First-principles data

With optB88-vdW//r2SCAN+rVV10, we obtain for the reaction MoCl5 → MoCl4* + Cl* at a full inhibitor layer of butanal (bound by butanal → C4H7O* + ½ H2; 3.8 per nm²), less one molecule per cell, on bare Ru(0001) (1.57 nm² cell) (remark: not checked against measurements; from a constrained structure, not a true saddle; the inhibitors move aside, over an unknown barrier) a transition-state energy referenced to the reactants at infinite separation of -3.54 eV, an ETS − EIS, with the adsorbed state as initial state (IS) of 0.18 eV and a shift of the transition-state energy by the inhibitor, inhibited less uninhibited surface, each at its best site of 1.41 eV.

With r²SCAN, we obtain for monolayer Ga₂S₃ in the α-In₂Se₃ structure (in a form with sixfold metals and the middle anion moved along a lattice vector, on its own relaxed lattice) (remark: not checked against measurements) a relative energy with respect to the polar structure of 62.06 meV per 5-atom cell.